First-principles data

1. K3O4F (I4/mmm): r2SCAN average volume per atom 17 A^3/atom
2. TaNb3Se2 (P4mm), -3% biaxial strain in the (001) plane: r²SCAN+D3(BJ) DOS near E_F (about ±0.2 eV) 0.667 states/eV per atom, energy relative to the unstrained structure 37.71 meV per atom, average in-plane normal stress (+ tensile, − compressive) -10.84 GPa